First-principles data

Formula & Symmetry & Method & Result \\
\hline
orthorhombic Y-Pd-Au compound Y$_{3}$Pd$_{2}$Au & Cmmm & r²SCAN & minimum yttrium–palladium bond distance d$_{min}$ 3.02 Å; minimum yttrium–gold bond distance d$_{min}$ 3.06 Å \\
C12HNF10 & C2, no. 5 & r²SCAN+rVV10 & minimum hydrogen–nitrogen bond distance d$_{min}$ 1.01 Å; minimum carbon–fluorine bond distance d$_{min}$ 1.33 Å; minimum carbon–nitrogen bond distance d$_{min}$ 1.38 Å \\
CrCoSi & Pnma & r²SCAN & minimum cobalt–silicon bond distance d$_{min}$ 2.24 Å; minimum chromium–silicon bond distance d$_{min}$ 2.53 Å \\
monoclinic lithium silver neptunium sulfide Li$_{3}$Ag$_{2}$NpS$_{6}$ & C2/m & r²SCAN & minimum silver–sulfur bond distance d$_{min}$ 2.55 Å; minimum neptunium–sulfur bond distance d$_{min}$ 2.55 Å; minimum lithium–sulfur bond distance d$_{min}$ 2.56 Å \\
KBaZnF6 & P312 & r²SCAN & minimum zinc–fluorine bond distance d$_{min}$ 1.95 Å; minimum potassium–fluorine bond distance d$_{min}$ 2.55 Å; minimum barium–fluorine bond distance d$_{min}$ 2.60 Å \\
monoclinic Rh-Cu-Zn compound Rh$_{2}$CuZn & C2/m & r²SCAN & minimum rhodium–copper bond distance d$_{min}$ 2.60 Å; minimum rhodium–zinc bond distance d$_{min}$ 2.60 Å \\
tetragonal Sc-Co-In compound Sc$_{4}$Co$_{3}$In$_{16}$ & P4/mmm & r²SCAN & minimum cobalt–indium bond distance d$_{min}$ 2.46 Å; minimum In–In interatomic distance 2.87 Å; minimum scandium–indium bond distance d$_{min}$ 3.13 Å \\
orthorhombic Hf-Ti-Zn compound Hf$_{3}$Ti$_{2}$Zn$_{3}$ & Immm & r²SCAN & minimum titanium–zinc bond distance d$_{min}$ 2.73 Å; minimum hafnium–zinc bond distance d$_{min}$ 2.82 Å \\
orthorhombic CsPbBrF$_{2}$ & Cmcm & r²SCAN & minimum lead–fluorine bond distance d$_{min}$ 2.34 Å; minimum cesium–fluorine bond distance d$_{min}$ 3.01 Å; minimum lead–bromine bond distance d$_{min}$ 3.54 Å \\
ZrTi4In3 & P4/mmm & r²SCAN & minimum In–In interatomic distance 2.97 Å; minimum Ti–Ti interatomic distance 2.97 Å; minimum zirconium–indium bond distance d$_{min}$ 2.97 Å \\
tetragonal Y$_{2}$Ni$_{4}$Ge$_{3}$P & P4mm & r²SCAN & minimum nickel–phosphorus bond distance d$_{min}$ 2.25 Å; minimum nickel–germanium bond distance d$_{min}$ 2.32 Å; minimum yttrium–nickel bond distance d$_{min}$ 3.02 Å; minimum yttrium–germanium bond distance d$_{min}$ 3.08 Å \\
TbCo12B6 & R-3m, no. 166 & r²SCAN & minimum cobalt–boron bond distance d$_{min}$ 2.01 Å; minimum terbium–boron bond distance d$_{min}$ 3.00 Å \\
cubic cesium zinc tin chloride Cs$_{2}$ZnSnCl$_{6}$ & Fm-3m & r²SCAN+rVV10 & minimum zinc–chlorine bond distance d$_{min}$ 2.46 Å; minimum tin–chlorine bond distance d$_{min}$ 2.77 Å; minimum cesium–chlorine bond distance d$_{min}$ 3.70 Å \\
tetragonal W-Rh-Zn compound WRh$_{2}$Zn & P4/mmm & r²SCAN & minimum rhodium–zinc bond distance d$_{min}$ 2.63 Å; minimum tungsten–rhodium bond distance d$_{min}$ 2.69 Å \\
triclinic C$_{3}$H$_{5}$N$_{9}$ & P-1 & r²SCAN+rVV10 & minimum hydrogen–nitrogen bond distance d$_{min}$ 1.02 Å; minimum carbon–hydrogen bond distance d$_{min}$ 1.09 Å; minimum N–N interatomic distance 1.28 Å; minimum carbon–nitrogen bond distance d$_{min}$ 1.32 Å \\
tetragonal cesium rubidium copper fluoride CsRbCu$_{2}$F$_{8}$ & I-4 & r²SCAN & minimum copper–fluorine bond distance d$_{min}$ 1.75 Å; minimum rubidium–fluorine bond distance d$_{min}$ 2.87 Å; minimum cesium–fluorine bond distance d$_{min}$ 3.03 Å \\
tetragonal cesium rubidium zinc hydride CsRb$_{2}$ZnH$_{5}$ & I4/mcm & r²SCAN & minimum zinc–hydrogen bond distance d$_{min}$ 1.66 Å; minimum rubidium–hydrogen bond distance d$_{min}$ 2.92 Å; minimum cesium–hydrogen bond distance d$_{min}$ 2.97 Å \\
Sc4Co2Ni & R-3m & r²SCAN & minimum scandium–cobalt bond distance d$_{min}$ 2.64 Å; minimum scandium–nickel bond distance d$_{min}$ 2.71 Å \\
tetragonal calcium nickel copper antimonide Ca$_{2}$Ni$_{3}$CuSb$_{4}$ & P-4m2 & r²SCAN & minimum nickel–antimony bond distance d$_{min}$ 2.49 Å; minimum copper–antimony bond distance d$_{min}$ 2.60 Å; minimum calcium–antimony bond distance d$_{min}$ 3.31 Å \\
orthorhombic V-Rh-Pd compound V$_{3}$Rh$_{4}$Pd & Pmma & r²SCAN & minimum vanadium–rhodium bond distance d$_{min}$ 2.63 Å; minimum rhodium–palladium bond distance d$_{min}$ 2.64 Å \\
Rb2AgBrF8 & Immm & r²SCAN & minimum silver–fluorine bond distance d$_{min}$ 1.92 Å; minimum bromine–fluorine bond distance d$_{min}$ 1.92 Å; minimum rubidium–fluorine bond distance d$_{min}$ 2.78 Å \\
monoclinic Na$_{3}$Co(AsO$_{4}$)(BO$_{3}$) & P2$_{1}$/m & r²SCAN+U & minimum boron–oxygen bond distance d$_{min}$ 1.33 Å; minimum arsenic–oxygen bond distance d$_{min}$ 1.67 Å; minimum cobalt–oxygen bond distance d$_{min}$ 1.89 Å; minimum sodium–oxygen bond distance d$_{min}$ 2.24 Å \\
trigonal mercury thallium lead arsenide HgTlPbAs & P3m1 & r²SCAN+rVV10 & minimum lead–arsenic bond distance d$_{min}$ 2.81 Å; minimum thallium–arsenic bond distance d$_{min}$ 3.03 Å; minimum mercury–lead bond distance d$_{min}$ 3.11 Å \\
tetragonal Zr-Co-Pt compound ZrCoPt$_{2}$ & I4/mmm & r²SCAN & minimum Pt–Pt interatomic distance 2.79 Å; minimum zirconium–cobalt bond distance d$_{min}$ 2.79 Å \\
rhombohedral magnesium vanadium oxide MgVO$_{2}$ & R-3m & r²SCAN+U & minimum magnesium–oxygen bond distance d$_{min}$ 2.09 Å; minimum vanadium–oxygen bond distance d$_{min}$ 2.17 Å \\
hexagonal Na$_{3}$Ba$_{3}$AsP$_{2}$ & P-62m & r²SCAN+rVV10 & minimum sodium–arsenic bond distance d$_{min}$ 3.05 Å; minimum sodium–phosphorus bond distance d$_{min}$ 3.07 Å; minimum barium–arsenic bond distance d$_{min}$ 3.33 Å \\
triclinic sodium americium fluoride Na$_{2}$AmF$_{6}$ & P-1 & r²SCAN & minimum americium–fluorine bond distance d$_{min}$ 2.18 Å; minimum sodium–fluorine bond distance d$_{min}$ 2.24 Å \\
Sc2PdAu & P4/mmm & r²SCAN & minimum scandium–palladium bond distance d$_{min}$ 2.87 Å; minimum scandium–gold bond distance d$_{min}$ 2.92 Å \\
monoclinic cobalt rhodium arsenide CoRhAs$_{2}$ & P2$_{1}$/m & r²SCAN & minimum cobalt–arsenic bond distance d$_{min}$ 2.30 Å; minimum rhodium–arsenic bond distance d$_{min}$ 2.45 Å \\
V2FeRuSb2 & Pm & r²SCAN & minimum vanadium–iron bond distance d$_{min}$ 2.48 Å; minimum iron–antimony bond distance d$_{min}$ 2.51 Å; minimum vanadium–ruthenium bond distance d$_{min}$ 2.56 Å; minimum ruthenium–antimony bond distance d$_{min}$ 2.59 Å \\
orthorhombic barium tin oxide Ba$_{3}$SnO & Imma & r²SCAN+rVV10 & minimum barium–oxygen bond distance d$_{min}$ 2.72 Å; minimum barium–tin bond distance d$_{min}$ 3.67 Å \\
tetragonal La-Ni-Au-Sn compound LaNiAuSn$_{2}$ & P4/nmm & r²SCAN & minimum nickel–tin bond distance d$_{min}$ 2.48 Å; minimum gold–tin bond distance d$_{min}$ 2.79 Å; minimum lanthanum–tin bond distance d$_{min}$ 3.41 Å \\